compound	symmetry	case	theory	remark	result
AlPt$_{3}$Sc$_{2}$	R$\bar{3}$m, no. 166	neutral aluminum-on-platinum antisite defect, supercell of 24 atoms	MS0	-	density of electronic states g(E) within roughly 0.4 eV on either side of the Fermi level 0.481 states/eV per atom
Al$_{21}$Pt$_{8}$	I4$_{1}$/a, no. 88	cobalt-on-platinum substitution (10-fold site), 1/16 substitution	MN12-SX	-	density of electronic states g(E) within roughly 0.4 eV on either side of the Fermi level 0.171 states/eV per atom
ζ-Sn$_{3}$Cu$_{10}$	P6$_{3}$/m, no. 176	bismuth-on-tin substitution, 1/6 substitution	vdW-DF2	-	density of electronic states g(E) within roughly 0.4 eV on either side of the Fermi level 0.249 states/eV per atom
AgNiLa$_{2}$	P2$_{1}$/m, no. 11	neutral silver-on-lanthanum antisite defect (next to 3 Ag and 4 Ni), supercell of 32 atoms	vdW-DF2	-	density of electronic states g(E) within roughly 0.4 eV on either side of the Fermi level 0.901 states/eV per atom
Zn$_{4}$Y$_{3}$Mg	R$\bar{3}$m, no. 166	manganese-on-magnesium substitution, 1/4 substitution	DFT (PBEsol)	-	density of electronic states g(E) within roughly 0.4 eV on either side of the Fermi level 0.682 states/eV per atom; spin polarisation of the electronic states near the Fermi level -4.64 %; total spin magnetic moment of the cell 4.068 Bohr magnetons; highest spin moment of any atom 4.022 Bohr magnetons
Ti$_{2}$TaC$_{2}$Si	P$\bar{3}$m1, no. 164	neutral titanium-on-silicon antisite defect, supercell of 48 atoms	r2SCAN meta-GGA	-	density of electronic states g(E) within roughly 0.4 eV on either side of the Fermi level 0.322 states/eV per atom
Ru$_{2}$CaBa$_{3}$O$_{9}$	P$\bar{3}$m1, no. 164	-	HSE06 hybrid DFT	-	density of electronic states g(E) within roughly 0.4 eV on either side of the Fermi level 0.457 states/eV per atom
NiMg$_{11}$Sr	C2/m, no. 12	-	DFT-LDA	-	density of electronic states g(E) within roughly 0.4 eV on either side of the Fermi level 0.552 states/eV per atom
NiNb$_{3}$	Pm$\bar{3}$n, no. 223	-	HSEsol	-	density of electronic states g(E) within roughly 0.4 eV on either side of the Fermi level 0.818 states/eV per atom
AlCu$_{3}$Pt	R3m, no. 160	-	r²SCAN-L	-	density of electronic states g(E) within roughly 0.4 eV on either side of the Fermi level 0.392 states/eV per atom
UK$_{2}$Br$_{6}$	Fm$\bar{3}$m, no. 225	-	PBEsol+U	doubtful	density of electronic states g(E) within roughly 0.4 eV on either side of the Fermi level 0.467 states/eV per atom; spin polarisation of the electronic states near the Fermi level 100 %
YNb2Al4	I4/mmm	neutral Al-on-Nb antisite, 28-atom cell	r2SCAN meta-GGA	doubtful: the average over energy may be far from the value at the Fermi level itself, and can even change the other way	density of electronic states g(E) within roughly 0.4 eV on either side of the Fermi level 0.540 states/eV per atom
Zr2AuZn	I4/mmm	-	r²SCAN+rVV10	-	density of electronic states g(E) within roughly 0.4 eV on either side of the Fermi level 0.907 states/eV per atom
Al$_{2}$Cu$_{3}$CoTi$_{2}$	Pm, no. 6	gallium-on-aluminum substitution (5-fold site), 1/8 substitution	r2SCAN meta-GGA	-	density of electronic states g(E) within roughly 0.4 eV on either side of the Fermi level 0.637 states/eV per atom
PdRuV$_{6}$	Pm$\bar{3}$, no. 200	neutral ruthenium-on-vanadium antisite defect, supercell of 32 atoms	HSE06 hybrid DFT	-	density of electronic states g(E) within roughly 0.4 eV on either side of the Fermi level 0.615 states/eV per atom
Mo$_{3}$V$_{3}$Si$_{2}$	R32, no. 155	antimony-on-silicon substitution, 1/8 substitution	DFT-LDA	-	density of electronic states g(E) within roughly 0.4 eV on either side of the Fermi level 0.518 states/eV per atom
Ga$_{2}$V$_{3}$N	P4$_{1}$32, no. 213	-	r2SCAN meta-GGA	-	density of electronic states g(E) within roughly 0.4 eV on either side of the Fermi level 0.580 states/eV per atom
InPt$_{2}$MgBa	I$\bar{4}$m2, no. 119	-	DFT (PBEsol)	-	density of electronic states g(E) within roughly 0.4 eV on either side of the Fermi level 0.470 states/eV per atom
AuCaBa$_{2}$	P4mm, no. 99	lanthanum-on-barium substitution (9-fold site), 1/16 substitution	WC	-	density of electronic states g(E) within roughly 0.4 eV on either side of the Fermi level 0.947 states/eV per atom
YZr11	P6/mmm	Dy substituting for Y, 1 in 4	DFT (PBEsol)	-	density of electronic states g(E) within roughly 0.4 eV on either side of the Fermi level 1.353 states/eV per atom; spin polarisation of the electronic states near the Fermi level -6.74 %; total spin magnetic moment of the cell 4.734 Bohr magnetons; highest spin moment of any atom 4.791 Bohr magnetons
PdMnP	P4/nmm, no. 129	neutral phosphorus vacancy, supercell of 24 atoms	r2SCAN meta-GGA	-	density of electronic states g(E) within roughly 0.4 eV on either side of the Fermi level 0.386 states/eV per atom; spin polarisation of the electronic states near the Fermi level -32.54 %; total spin magnetic moment of the cell 20 Bohr magnetons; highest spin moment of any atom 2.856 Bohr magnetons
VY$_{6}$O$_{12}$	R$\bar{3}$, no. 148	-	DFT-LDA	-	density of electronic states g(E) within roughly 0.4 eV on either side of the Fermi level 0.588 states/eV per atom
Ga$_{8}$Mg$_{3}$Sr$_{3}$	C2/m, no. 12	-	DFT (PBEsol)	-	density of electronic states g(E) within roughly 0.4 eV on either side of the Fermi level 0.314 states/eV per atom
Co6ZrSi4	P-6m2	neutral Si-on-Co antisite (12-fold site), 33-atom cell	HSE06 hybrid DFT	-	density of electronic states g(E) within roughly 0.4 eV on either side of the Fermi level 0.309 states/eV per atom
CuIn	P63/mmc	neutral B interstitial, 24-atom cell	DFT (PBEsol)	doubtful	density of electronic states g(E) within roughly 0.4 eV on either side of the Fermi level 0.339 states/eV per atom
Sn$_{2}$Pt$_{2}$Mg$_{3}$	P6$_{3}$/mmc, no. 194	copper-on-magnesium substitution (11-fold site), 1/18 substitution	HSEsol	-	density of electronic states g(E) within roughly 0.4 eV on either side of the Fermi level 0.262 states/eV per atom
VTi$_{2}$CN$_{2}$	I4mm, no. 107	oxygen-on-carbon substitution, 1/5 substitution	DFT (PBEsol)	-	density of electronic states g(E) within roughly 0.4 eV on either side of the Fermi level 0.483 states/eV per atom; spin polarisation of the electronic states near the Fermi level 3.76 %; total spin magnetic moment of the cell 0.917 Bohr magnetons; highest spin moment of any atom 0.703 Bohr magnetons
Sc3Si5	P31m	Ge substituting for Si (6-fold site), 1 in 15	DFT (PBEsol)	-	density of electronic states g(E) within roughly 0.4 eV on either side of the Fermi level 0.359 states/eV per atom
SnAg$_{3}$Se$_{3}$	R$\bar{3}$, no. 148	gallium-on-tin substitution, 1/4 substitution	r2SCAN meta-GGA	doubtful: the cells may differ in a second way, such as a distortion that only some of them made, so their differences needn't come from the stated change	density of electronic states g(E) within roughly 0.4 eV on either side of the Fermi level 0.222 states/eV per atom
In$_{4}$Au$_{3}$Sb$_{2}$	P3m1, no. 156	-	r2SCAN meta-GGA	doubtful	density of electronic states g(E) within roughly 0.4 eV on either side of the Fermi level 0.324 states/eV per atom
Fe2SiGe	P4/mmm	-	r2SCAN meta-GGA	doubtful	density of electronic states g(E) within roughly 0.4 eV on either side of the Fermi level 0.368 states/eV per atom
Pd$_{7}$Fe	I4/mmm, no. 139	neutral palladium vacancy (next to 2 Fe and 10 Pd), supercell of 32 atoms	HSE06 hybrid DFT	-	density of electronic states g(E) within roughly 0.4 eV on either side of the Fermi level 0.454 states/eV per atom; spin polarisation of the electronic states near the Fermi level -48.73 %; total spin magnetic moment of the cell 23.92 Bohr magnetons; highest spin moment of any atom 3.835 Bohr magnetons